{"formula": "SiO2", "sg": "P6222", "xc": "MACE-MPA-0+D3(BJ) (machine-learned potential)", "energy relative to the P41212 phase [meV per atom]": 3.04}
{"formula": "C1 O2", "sg": "P6422", "xc": "r²SCAN", "energy relative to the P41212 phase [meV per atom]": 260.8}